Calculated properties

We ran LDA on single-layer NbOBr2 with the NbOI2-type structure (at +2% biaxial strain, relaxed from a polar start) (remark: the same calculation in r2SCAN+rVV10 missed its lab check) and found that its polar displacement of the metals along the metal-oxygen chain axis is 0.123 Å.